{"formula": "Mg5Ga", "sg": "R32", "xc": "DFT-PBEsol", "c-axis resistivity–mean free path product [10⁻¹⁶ Ω m²]": 10.33}
{"formula": "Y2Rh3Ge", "sg": "R-3m", "xc": "DFT-r2SCAN", "c-axis resistivity–mean free path product [10⁻¹⁶ Ω m²]": 8.250}
{"formula": "TiCuZn", "sg": "P6_3/mmc", "xc": "DFT-r2SCAN", "c-axis resistivity–mean free path product [10⁻¹⁶ Ω m²]": 8.871}
{"formula": "Be5Zr", "sg": "P6/mmm", "xc": "DFT-r2SCAN", "c-axis resistivity–mean free path product [10⁻¹⁶ Ω m²]": 19.59}
{"formula": "BaIrTe", "sg": "P-6m2", "xc": "N12", "c-axis resistivity–mean free path product [10⁻¹⁶ Ω m²]": 57.43}
{"formula": "MgNb2Rh3", "sg": "P4/mmm", "xc": "DFT-r2SCAN", "c-axis resistivity–mean free path product [10⁻¹⁶ Ω m²]": 11.01}
{"formula": "HfMgB4", "sg": "P6/mmm", "case": "(1,1) superlattice", "xc": "DFT-r2SCAN", "c-axis resistivity–mean free path product [10⁻¹⁶ Ω m²]": 15.37}
{"formula": "VCuAl", "sg": "P4/nmm", "xc": "DFT-r2SCAN", "c-axis resistivity–mean free path product [10⁻¹⁶ Ω m²]": 58.72}
{"formula": "ordered Ca0.5Sr1.5Zn", "sg": "P4mm", "case": "in the BaSr3Zn2 lattice", "xc": "DFT-PBEsol", "c-axis resistivity–mean free path product [10⁻¹⁶ Ω m²]": 22.50}
{"formula": "MgGa2", "sg": "P6/mmm", "xc": "DFT-PBEsol", "c-axis resistivity–mean free path product [10⁻¹⁶ Ω m²]": 6.549}
{"formula": "Ti2NiGa", "sg": "P4/mmm", "xc": "DFT-PBEsol", "remark": "doubtful: two programs disagree under PBEsol", "c-axis resistivity–mean free path product [10⁻¹⁶ Ω m²]": 12.36}
{"formula": "hafnium nitride (HfN)", "sg": "P6_3/mmc", "xc": "DFT-r2SCAN", "c-axis resistivity–mean free path product [10⁻¹⁶ Ω m²]": 6.140}
{"formula": "YAu2Ga2", "sg": "I4/mmm", "xc": "DFT-PBEsol", "c-axis resistivity–mean free path product [10⁻¹⁶ Ω m²]": 17.31}
{"formula": "TiZrWN3", "sg": "P-6", "case": "on the lattice of TiNbWN3", "xc": "DFT-PBEsol", "c-axis resistivity–mean free path product [10⁻¹⁶ Ω m²]": 15.87}
{"formula": "Zn2Ga2Sn", "sg": "P-3m1", "case": "in the Au2Ga2Sn lattice", "xc": "DFT-r2SCAN", "c-axis resistivity–mean free path product [10⁻¹⁶ Ω m²]": 6.232}
{"formula": "YAu2Al3", "sg": "P6/mmm", "xc": "DFT-r2SCAN", "c-axis resistivity–mean free path product [10⁻¹⁶ Ω m²]": 18.52}